Computed values

formula; symmetry; case; method; remark; result
reaction Al(CH3CH(CH2)CH3)I2* → AlI2* + CH3CH(CH2)CH3* on Al/Cu-terminated η2-CuAl(001) (axes b < c < a); -; -; r2SCAN+rVV10//rev-vdW-DF2; the same calculation in rev-vdW-DF2 missed its lab check; "energy barrier for the surface reaction from the adsorbed initial state 0.63 eV; TS energy vs. gas-phase reactant -1.94 eV"
H interstitial in amorphous In-Ti-O (In:Ti = 5:1); -; Fermi energy at E_C, chemical potential set by ½H2; HSE06 (relaxed in HSE06); "a learned potential made the glass; the activation energy is too high, to judge by measurements on In-Ga-Zn oxides"; SD over samples of E_f,min + E_m,LR, q = +1 0.07 eV
aqueous [Ti(C2H3O2)(H2O)5]²⁺; -; "pentagonal bipyramidal, doublet, ligand bound by 2 carboxyl O; ligand, in any protonation state: acetate"; B3LYP-D4/C-PCM with no outer waters; -; highest harmonic vibrational frequency 3823 1/cm
uncovered (0001) face of ruthenium; -; Si atom (bonded to 2 H and 2 N) of intact adsorbed SiH2(NEt2)2, coverage = 0.63/nm2; RPBE ΔSCF on r2SCAN+rVV10 geometries; "its lab check passed, but had no case like this; at best metastable, as a reacted form is lower; a charge-transfer final state, so the main line may lie higher"; binding energy of the Si 2p3/2 photoemission line (zero at the Fermi level, calibrated using one measured line) 101.11 eV
C_O defect near the interface between amorphous Al2O3 and the amorphous InGaZn4O7 beneath it; -; within non-crystalline Al2O3, 0.3 Å from interface no. 1; TASK; "one site in one model; includes a wider rearrangement of the stack; the same calculation in HSE06 missed its lab check"; "+4/+2 trap level above the valence band edge of amorphous InGaZn4O7 1.26 eV; +2/0 trap level above the valence band edge of amorphous InGaZn4O7 1.59 eV; 0/-2 trap level above the valence band edge of amorphous InGaZn4O7 1.85 eV"
gaseous Hf(CH2tBu)Cl3; -; name: trichloro(neopentyl)hafnium; binary-encounter-Bethe (BEB) theory on G0W0 levels//ωB97X-D3(BJ); not checked against measurements; "total ionisation cross section σ_ion for 10 eV electrons 0.0141 Å²; total ionisation cross section σ_ion for 12 eV electrons 0.345 Å²; total ionisation cross section σ_ion for 15 eV electrons 3.66 Å²; total ionisation cross section σ_ion for 20 eV electrons 10.7 Å²; total ionisation cross section σ_ion for 30 eV electrons 20.1 Å²; total ionisation cross section σ_ion for 50 eV electrons 27.4 Å²"
ZrSiO4; I41/amd; N–P defect pair (NO–PSi), charge state -2; r2SCAN; such values missed their lab check, which had only other elements; "defect-induced change in the 3d binding energy of one zirconium atom 2.7 Å from the center of the defect (initial-state model, relative to the perfect crystal) -1.34 eV; defect-induced change in the 3d binding energy of one zirconium atom 2.9 Å from the center of the defect (initial-state model, relative to the perfect crystal) -1.03 eV; defect-induced change in the 3d binding energy of one zirconium atom 3.4 Å from the center of the defect (initial-state model, relative to the perfect crystal) -0.54 eV; defect-induced change in the 3d binding energy of one zirconium atom 4.2 Å from the center of the defect (initial-state model, relative to the perfect crystal) -1.40 eV"
V_O in a-In-Al-O (In:Al = 2:1); -; site-averaged, E_F at the CBM, relative to ½O2; r2SCAN; "a learned potential made the glass; not checked against measurements; some of its traps are shallow in r2SCAN, and may ionise in a larger cell"; E^f (q = 0) 3.90 eV
wurtzite ZnO; P63mc; N–Li defect pair (N_{O}–Li_{i}), charge +1, spin 1/2, about Cs symmetry, nucleus: Zn with 3 O at 1.91 to 2.08 Å, 1 N at 1.96 Å and 1 Li at 2.38 Å, 1.96 Å from the atom with the most spin, mean of 2 alike; HSE06; -; "⁶⁷Zn quadrupolar coupling constant C_Q 25.8 MHz; nuclear quadrupole coupling asymmetry η 0.84; site spin magnetisation (Voronoi-cell integration) 0.007 electrons; l = 0 projected spin population in the atom's PAW sphere -0.005 electrons; local p-channel spin population (PAW-sphere projection) -0.005 electrons; N_d↑ − N_d↓ in the atom's PAW sphere 0.015 electrons"
α-quartz SiO2; P3221; F on O's site next to Hf on Si's site, net spin 0 μB at charge +1 and 1 μB at charge 0, in a metastable form at charge +1; HSE06; "it has rearranged away from the named sites; one charge is never the lowest (negative U)"; "mass-weighted displacement ΔQ between charge states +1 and 0 6.41 amu^½ Å; largest single-atom relaxation between charge states +1 and 0 0.78 Å"
rhombohedral BaTiO3; R3m; Fe interstitial defect (Fe_{i}); DD-RSH-CAM; "a lower state may be missing; a charge may not be stable; this method missed its lab check on levels"; "ZPL energy for hole capture by the +2 charge state 2.61 eV; d_FC (hole capture, initial charge state +2) 1.65 eV; avg. phonon energy (h⁺ capture at q = +2) 65 meV; lower bound to the Huang-Rhys S factor for hole capture at a centre in charge state +2 25.5; classical hole capture barrier (q = +2) 0.14 eV; vertical emission energy for radiative hole capture by the +2 state 0.96 eV"
NH3 on the Al-terminated (10-11) surface of Ni2Al3; -; -; RPBE//rev-vdW-DF2; the same calculation in rev-vdW-DF2 missed its lab check; ΔE_ads (negative for stable adsorption) -0.77 eV
Al(CH3)2/RuAl(100) (Al-terminated) with 2.5 EtCp/nm² preadsorbed; -; simulation cell of 1.61 nm² in the surface plane; r2SCAN+rVV10//rev-vdW-DF2; "the same calculation in rev-vdW-DF2 missed its lab check on clean surfaces; the layer rearranges into a higher form than its reference, and a lower one may exist; an adsorbed state may be short-lived; the search may have missed a lower arrangement of the layer"; formation energy referenced to solid Al and gas-phase CH4 and H2 1.40 eV
Si on Al's site near the interface of amorphous Al2O3 on amorphous InGaZnO4; -; 0.9 Å into the amorphous Al2O3 from interface 1, at a site bonded to 4 O, Fermi level at the VBM of amorphous InGaZnO4, against Si and fcc Al; r2SCAN; "one site in one model; not checked against measurements"; defect formation energy E_f for q = +1 -0.63 eV
TiB2; P6/mmm; Rh in solid solution, chemical potentials bounded by the elemental phases or spontaneous vacancy formation, competing compounds not considered; PBEsol on r2SCAN geometries; "not checked against measurements; may not be converged with the cell's size; this route is in doubt"; "equilibrium activation energy for diffusion by the interstitial mechanism, relative to its most stable site (Ti-rich limit) 6.14 eV; equilibrium activation energy for diffusion by the interstitial mechanism, relative to its most stable site (B-rich limit) 9.29 eV"
RhSi; Pnma; substitutional Re on the Rh site (ReRh), chemical potentials bounded by the elemental phases or spontaneous vacancy formation, competing compounds not considered; optB86b-vdW on r2SCAN geometries; not checked against measurements; "heat of solution of bulk rhenium at the Rh-rich limit 1.59 eV; heat of solution of bulk rhenium at the Si-rich limit 0.02 eV"
cubic BAs; F-43m; substitutional Cl on the As site (ClAs), charge state +2, free-carrier scattering neglected, defect concentration 1 × 10²⁰ cm⁻³; HSE06 (partly with r2SCAN force constants) + T-matrix and Boltzmann transport; "the same calculation in r2SCAN missed its lab check on dopants that give free carriers; from a small supercell, whose images affect the defect strongly; rough, as an atom is too loosely held to be harmonic"; "defect contribution to the mean phonon scattering rate at 1.5 THz 11 ns⁻¹; defect contribution to the mean phonon scattering rate at 2 THz 190 ns⁻¹; defect contribution to the mean phonon scattering rate at 3 THz 130 ns⁻¹; defect contribution to the mean phonon scattering rate at 4 THz 71 ns⁻¹; defect contribution to the mean phonon scattering rate at 6 THz 58 ns⁻¹; defect contribution to the mean phonon scattering rate at 8 THz 71 ns⁻¹"
aqueous reaction with reactants H2O2 and GeF3(NH2) and products NH3 and GeF3(OOH); -; 1 mol dm⁻³ in pure water, undissociated forms, no explicit solvent; PBE0-D3(BJ)/SMD//B3LYP-D4; checked against only a few measurements; ΔG at 25 °C 35.5 kJ/mol
amorphous InGaZnO4 with 6.9 OH per nm²; -; etch step *In + *OH + HCl(g) + H2O(g) → *In-Cl + H2O(g) + H2O(g) (HCl turning OH into H2O, with H2O as the proton's relay, with its Cl going to In), 1.16 nm² cell; r2SCAN+rVV10; "not checked against measurements; a higher saddle may lie on the way; no saddle was found; one patch of a glass that a learned potential made; the barrier from the intact adsorbed state is unknown; the surface is metastable, as it has a lower form"; overall activation energy with desorption included, taken as the largest climb from any state to a later one 1.12 eV
β-Ga2O3; C2/m; C on O's site next to Ge on Ga's site, charge 0, spin 1/2, on the Ga site with 4 O at a mean 1.84 Å and the O site with 3 Ga at a mean 1.87 Å, about C1 symmetry, nucleus: Ga with 3 O at 1.85 to 1.90 Å and 1 C at 1.89 Å, 1.89 Å from the atom with the most spin; PBEsol on HSE06 geometries; -; "nuclear quadrupole coupling constant (NQCC) of gallium-69 -35.8 MHz; site spin magnetisation (Voronoi-cell integration) 0.011 electrons"
a-Ga-Zn-O (cation ratio Ga:Zn = 2:1); -; "O atom (bonded to 2 Ga and 1 Zn; 2.81 Å from the defect) at an O vacancy (charge 0; the missing O was bonded to 3 Ga; nearest metals Ga at 1.4 Å, Ga at 1.6 Å, Ga at 2.0 Å, Zn at 3.4 Å and Ga at 3.5 Å)"; r2SCAN; "such values missed their lab check; a learned potential made the glass"; "oxygen-17 quadrupolar coupling C_Q 5.91 MHz; asymmetry parameter of the nuclear quadrupole interaction 0.40"
HfF4(100); -; ligand transfer F* + In(CH3)3 → CH3* + InF(CH3)2, which hands CH3 to a top Hf atom (originally bonded to 6 F), 1.52 nm² cell; RPBE//r2SCAN+rVV10; not checked against measurements; "ΔE_min of the bound states found relative to the separated reactants -0.23 eV; ΔE (most strongly bound state found → separated products) 1.28 eV"
reaction 2 Ni(Me-amd)2(g) + 3 SiH2I2(g) → Ni2Si(s) + 2 SiI3N(C(CH3)(NCH3))(CH3)(g) + 2 HMe-amd(g) + 2 H2(g); -; HMe-amd: N,N'-dimethylacetamidine, Me-amd: N,N'-dimethylacetamidinate; RPBE//rev-vdW-DF2; this method missed its lab check, putting depositions too far uphill; "reaction energy (electronic) -4.80 eV; reaction free energy at 200 °C with each gas at 1 bar -4.85 eV; reaction free energy at 300 °C with each gas at 1 bar -4.90 eV; reaction free energy at 400 °C with each gas at 1 bar -4.96 eV"
unpassivated Ir(111) surface; -; reaction MoCl5 → MoCl4* + Cl* (dissociative adsorption), 1.02 nm² slab cell; r2SCAN+rVV10; -; "ZPE shift of the forward reaction barrier, from the adsorbed state -0.01 eV; ZPE(TS) − ZPE(separated reactants) 0.02 eV; ZPE correction to the adsorption energy of the unreacted adsorbed state 0.03 eV; difference in zero-point energy between the product and the separated reactants (product minus reactants) 0.02 eV"